Simulation summary

surface decomposition of RuO3* to RuO2* + O* on the Al termination of RuAl(100)
functional: harmonic transition-state theory on RPBE//rev-vdW-DF2
log10 of the forward rate constant in s⁻¹ (200 °C): 9.9
log10 of the forward rate constant in s⁻¹ (300 °C): 10.5
log10 of the forward rate constant in s⁻¹ (400 °C): 10.9
log10 of the backward rate constant in s⁻¹ (300 °C, per site at unit coverages): -0.5
log10 of the reaction probability per collision from the gas (300 °C): 0.0